With r2SCAN on HSE06 geometries, we obtain for the Au(Si)-Sb(Si) associate in diamond cubic Si (Fd-3m) (charge +1, spin 1/2, about Cs symmetry, nucleus: Si with 4 Si at 2.34 to 2.36 Å, 3.75 Å from the atom with the most spin) (remark: the ground state is unsure; the isotropic part lacks core polarization) an A_iso(²⁹Si) of -17.4 MHz and a silicon-29 dipolar hyperfine coupling constant (A∥ − A_iso)/2 of -4.03 MHz.